Computed values

LDA run on ZrPdS4 in P2/m, +2.4% biaxial strain in the (100) plane finished: average volume per atom = 19.2 A^3/atom